{"compound": "HfO₄Zn₂", "space_group": "Imma, no. 74", "method": "HSE06", "density [g/cm³]": 7.481, "mean distance to the nearest neighbour [Å]": 2.032, "lattice constant a [Å]": 6.010, "lattice constant b [Å]": 6.286, "lattice constant c [Å]": 8.771, "mean distance from the Hf site to its 6 nearest neighbours [Å]": 2.086}
{"compound": "GeNi₇", "space_group": "Fm-3m, no. 225", "system": "+1.2% biaxial strain in the (001) plane", "method": "r2SCAN", "density [g/cm³]": 9.192, "mean distance to the nearest neighbour [Å]": 2.480, "shortest distance from Ge to its first shell of neighbours [Å]": 2.480, "longest distance from Ge to its first shell of neighbours [Å]": 2.512, "strain normal to the (001) plane [%]": -1.375}
{"compound": "AuCuMgY", "space_group": "F-43m, no. 216", "method": "r2SCAN", "density [g/cm³]": 7.997, "mean distance to the nearest neighbour [Å]": 2.932, "lattice constant a [Å]": 6.771, "mean distance from the Au site to its 8 nearest neighbours [Å]": 2.932}
{"compound": "Au₂MgSnZn", "space_group": "P3m1, no. 156", "method": "r2SCAN", "density [g/cm³]": 10.06, "mean distance to the nearest neighbour [Å]": 2.691, "lattice constant a [Å]": 4.593, "lattice constant c [Å]": 5.441, "mean distance from the Sn site to its 11 nearest neighbours [Å]": 3.034}
{"compound": "Ti2FeSn3", "space_group": "Cmmm", "method": "PBEsol", "remark": "not the ground state", "density [g/cm³]": 6.969, "mean distance to the nearest neighbour [Å]": 2.748, "lattice constant a [Å]": 5.597, "lattice constant b [Å]": 9.491, "lattice constant c [Å]": 4.554, "mean distance from the Ti site to its 10 nearest neighbours [Å]": 2.783}
{"compound": "AgBS₂", "space_group": "I-42d, no. 122", "method": "r2SCAN", "density [g/cm³]": 4.712, "mean distance to the nearest neighbour [Å]": 2.100, "lattice constant a [Å]": 5.491, "lattice constant c [Å]": 8.545, "mean distance from Ag to its 4 nearest neighbours [Å]": 2.550}
{"compound": "CuHfN₂", "space_group": "P3m1, no. 156", "method": "r2SCAN", "density [g/cm³]": 9.567, "mean distance to the nearest neighbour [Å]": 2.012, "lattice constant a [Å]": 3.236, "lattice constant c [Å]": 5.167, "mean distance from the Cu site to its 4 nearest neighbours [Å]": 2.045}
{"compound": "As₂In₅N₂P", "space_group": "R3m, no. 160", "method": "r2SCAN", "density [g/cm³]": 5.815, "mean distance to the nearest neighbour [Å]": 2.360, "lattice constant a [Å]": 3.961, "lattice constant c [Å]": 49.37, "mean distance from the In site to its first shell of neighbours [Å]": 2.433}
{"compound": "BaO₄W", "space_group": "P2₁/m, no. 11", "measured": "BaO4W (tetragonal, I41/a): density 6.4 g/cm³", "method": "r2SCAN", "density [g/cm³]": 7.165, "mean distance to the nearest neighbour [Å]": 1.980, "lattice constant a [Å]": 4.266, "lattice constant b [Å]": 5.742, "lattice constant c [Å]": 7.554, "β of the conventional cell [°]": 105.2}
{"compound": "MgNY₃", "space_group": "Pm-3m, no. 221", "method": "r2SCAN", "density [g/cm³]": 4.360, "mean distance to the nearest neighbour [Å]": 2.642, "lattice constant a [Å]": 4.880, "mean distance from the N site to its 6 nearest neighbours [Å]": 2.440}
{"compound": "Mg₃S₂Se₄Zn₃", "space_group": "Cm, no. 8", "method": "r2SCAN", "density [g/cm³]": 3.850, "mean distance to the nearest neighbour [Å]": 2.420, "lattice constant a [Å]": 14.93, "lattice constant b [Å]": 4.044, "lattice constant c [Å]": 9.605, "β of the conventional cell [°]": 105.2}
{"compound": "CsRb2MnO4", "space_group": "I-4", "method": "HSE06", "density [g/cm³]": 3.736, "mean distance to the nearest neighbour [Å]": 2.124, "lattice constant a [Å]": 5.852, "lattice constant c [Å]": 10.97, "mean distance from the Mn site to its 4 nearest neighbours [Å]": 1.687}
{"compound": "Ge₂IrLaPt", "space_group": "I-4m2, no. 119", "method": "r2SCAN", "density [g/cm³]": 11.82, "mean distance to the nearest neighbour [Å]": 2.656, "lattice constant a [Å]": 4.188, "lattice constant c [Å]": 10.76, "mean distance from the Pt site to its 4 nearest neighbours [Å]": 2.512}
{"compound": "AlBa₂InO₅", "space_group": "Imma, no. 74", "method": "PBEsol", "density [g/cm³]": 6.068, "mean distance to the nearest neighbour [Å]": 2.074, "lattice constant a [Å]": 5.840, "lattice constant b [Å]": 15.23, "lattice constant c [Å]": 6.109, "mean distance from Al to its 4 nearest neighbours [Å]": 1.777}
{"compound": "MgCd6Se5Te2", "space_group": "R3m", "method": "r2SCAN", "density [g/cm³]": 5.278, "mean distance to the nearest neighbour [Å]": 2.671, "lattice constant a [Å]": 4.412, "lattice constant c [Å]": 75.51, "mean distance from the Cd site to its 4 nearest neighbours [Å]": 2.702}
{"compound": "HfO₆SnSr₂", "space_group": "C2/m, no. 12", "method": "r2SCAN", "density [g/cm³]": 7.008, "mean distance to the nearest neighbour [Å]": 2.151, "lattice constant a [Å]": 9.943, "lattice constant b [Å]": 5.755, "lattice constant c [Å]": 5.781, "β of the conventional cell [°]": 125.5}